r2SCAN meta-GGA run on Hf-Rh-Zn compound Hf5Rh4Zn (space group P4/mmm), point defect Zr_Hf (site 1 of 3), substituted fraction x = 1/20 finished: a-axis lattice constant = 3.313 Å, c-axis length = 15.78 Å, doped-site bond distance d_avg, averaged over the 14 nearest neighbours = 3.017 Å, relative variation of the volume per atom = 0.122 %
HSEsol run on calcium indium oxide CaIn5O8 (space group F-43m), point defect Pb_In (4-fold site), substituted fraction x = 1/20 finished: DOS within ~0.4 eV of E_F = 0.070 states/eV per atom